TiMn2 (space group Fd-3m, cubic), spins parallel by r2SCAN -> net magnetization 0.77 μB per atom